Computed values

PbHgSeS (Pm); DFT (PBEsol); energy relative to the composition-weighted average of PbHgS2 and PbHgSe2 in their P3m1 forms: 4.225 meV per atom